Computed values

With HSE06, we obtain for the Hg_In defect in Al1 In1 N6 Sc4 in P3m1, No. 156 (1-in-4 replacement) a calculated max. energy gap near EF of 1.516 eV and a calculated E_LUMO − E_HOMO of 0.000 eV.
With LDA, we obtain for the Hg_Ga defect in Ga2 La1 Rh3 in P6/mmm, No. 191 (16.7% Hg-doped) a N(E) within ~0.4 eV of EF of 0.522 states/eV per atom.
With optB86b-vdW, we obtain for the O_i (q = 0) defect in Pb6 S2 Se1 Te3 in C2, No. 5 (36-atom supercell) a calculated max. energy gap near EF of 0.732 eV and a calculated E_LUMO − E_HOMO of 0.000 eV.
With PBEsol+SOC, we obtain for Al4 Co2 Cu1 Ru1 in I4/mmm, No. 139 a N(E) within ~0.2 eV of EF of 0.386 states/eV per atom.
With rSCAN, we obtain for the v_La (q = 0) defect in Ag4 La1 Sn1 in F-43m, No. 216 (24-atom supercell) a N(E) within ~0.4 eV of EF of 0.297 states/eV per atom.
Calculations on the Ge_S defect in In1 S1 in Pnnm, No. 58 (1-in-16 replacement) with PBEsol (remark: doubtful: it relaxed to a cell whose proportions differ from the given one's by over 8%) yield a substitution energy of 2.8 eV.
Calculations on Ga-site vanadium in chalcopyrite CuGaTe2 (1-in-10 replacement) with PBEsol+DMFT yield a maximum PM-phase persistent d-shell moment of 2.514 μ_B and a maximum instantaneous local moment of a d shell of 2.816 μ_B.
With PET-MAD-S 1.6 (machine-learned potential), we obtain for Ag2 La6 Zn1 in P-3m1, No. 164 (remark: without LO-TO splitting) a top zone-centre optical mode of 123 cm⁻¹.
Calculations on the (100) surface of ScFeGe in I4/mmm (7.8 Å film) with PBEsol yield a calculated energy band gap of 0.0 eV.
Calculations on the (010) face of Au1 In4 Ir1 Sr2 in Amm2, No. 38 (d_slab = 11.2 Å) with PBEsol yield a surface energy σ of 1.0 J m⁻².
With HSE06+D3(BJ), we obtain for the Zr_Hf defect (site 2 of 4) in Hf4 S3 Se4 Te1 in P3m1, No. 156 (25% Zr-doped) a N(E) within ~0.4 eV of EF of 0.150 states/eV per atom.
With PBEsol, we obtain for the (10-10) face of La2 Sc1 in R32, No. 155 (d_slab = 5.3 Å) a work function of 3.2 eV.
With r2SCAN, we obtain for Ni1 Pd2 Rh2 in Cm, No. 8 a magnetization M of 0.8 Bohr magnetons per atom.
Calculations on the (001) face of B1 V1 in Pnma, No. 62 (d_slab = 8.5 Å) with r²SCAN-L yield a N(E) within ~0.2 eV of EF of 0.607 states/eV per atom.
Calculations on the (100) face of Al1 Ca1 Ir2 Zr1 in I-4m2, No. 119 (d_slab = 8.4 Å) with MACE-MPA-0 (machine-learned potential) yield a surface energy σ of 1.2 J m⁻².
Calculations on Fe1 Hf2 Ta1 in Fmmm, No. 69 with r2SCAN yield a magnetization M of 0.2 Bohr magnetons per atom.